HSE06-D3(BJ)//r2SCAN+rVV10 gives the etch step (*Si)Si(OH)3 + H2O(g) + NH3(g) → *SiH + NH3(g) + Si(OH)4(g) (H2O breaking the last Si-Si back bond, with NH3 as the proton's relay; once the site has reacted with 2 H2O) on hydrogen-terminated silicon (111) with one Si-H bond per top-layer atom (1.15 nm² slab model) (remark: its k-points omit Γ, so the gap may be too wide) a theoretical thin-slab energy gap before the reaction step, taking surface states into account of 1.93 eV, a vacuum-aligned HOMO level of the starting slab of -5.13 eV and an E_LUMO − E_vac of the slab before reaction of -3.20 eV.

HSE06-D3(BJ)//r2SCAN+rVV10 predicts that the etch step (*O)SiF3 + CH3F(g) → *OCH3 + SiF4(g) (CH3F breaking the last Si-O back bond; once the site has reacted with 2 HF) on hydroxylated α-cristobalite SiO₂(101) (4.9 OH/nm², single silanols) (1.63 nm² slab model) (remark: the saddle covers only a later part of the step) has a theoretical HOMO–LUMO gap of the thin slab at the transition state, including surface states of 4.27 eV.